## CrTiN2 [P4/mmm, tetragonal]
MACE-MPA-0 (machine-learned potential) results
lowest optical phonon at the zone centre (negative if imaginary): 91.95 cm⁻¹